β-Si3N4(0001) with 6.0 NH2 and 6.0 NH per nm², etch step (*N)2(*NH)SiF + HF(g) + NH3(g) → (*N)(*NH)SiF2 + *NH + NH3(g) (HF breaking the Si-N back bond (to *N), with NH3 as the proton's relay), 1.50 nm² cell | HSE06-D3(BJ)//r2SCAN+rVV10 (remark: not checked against measurements; a better way to the gas may need less) | desorption energy of the gaseous reaction product: 0.22 eV
a-SiO2 with F at an areal density of 4.1 × 10¹⁴ cm⁻², etch step (*O)SiF3 + FNO(g) → *ONO + SiF4(g) (FNO breaking the last Si-O back bond; once the site has reacted with 2 HF), at the Si that starts bonded to F at 1.56, F at 1.57, F at 1.57 and O at 1.60 Å, whose 1.60 Å bond breaks, 1.45 nm² cell | r2SCAN+rVV10 (remark: not checked against measurements; a better way to the gas may need less; one patch of a glass that a learned potential made; one site of one small amorphous model; the surface is metastable, as it has a lower form) | energy required to desorb the volatile reaction product: 0.23 eV